Calculated properties

Q: What does r2SCAN+rVV10 give for C7H5AtO2 (space group P21) (remark: doubtful)?
A: The conduction-band effective mass is 3.94 m_0.

Task: estimate the GFN1-xTB (tight binding) result for PbGeSi4N8 (space group I-4, tetragonal).
Answer: conduction-band effective mass 0.85 m_0

Task: estimate the rMGGAC result for Ag2ZnSiSe2Te2 (space group C2, monoclinic).
Answer: conduction-band effective mass 0.18 m_0

Task: estimate the DFT (PBEsol) result for CaAg2SnSe4 (space group I-42m, tetragonal).
Answer: conduction-band effective mass 0.11 m_0

Task: estimate the r2SCAN meta-GGA result for Al2NP (space group Pmn21, orthorhombic) (remark: doubtful).
Answer: conduction-band effective mass 0.29 m_0

Q: What does SCAN+rVV10 give for CuC4N6 (space group P42/mnm, tetragonal) (remark: doubtful)?
A: The conduction-band effective mass is 5.85 m_0.

Q: What does DFT (PBEsol) give for LaTaO4 (space group Pbca, orthorhombic) (biaxial ε_∥ = +2.4%, (001) plane)?
A: The conduction-band effective mass is 0.71 m_0.

Task: estimate the r2SCAN meta-GGA result for KLaSn2O6 (space group I-42m, tetragonal) (+2% (001) biaxial strain, out-of-plane dimension fixed).
Answer: conduction-band effective mass 0.32 m_0